When SnHfSSe3 (space group P3m1) is calculated with PBE0, the theoretical lowest direct band-gap energy E_dir is 2.377 eV.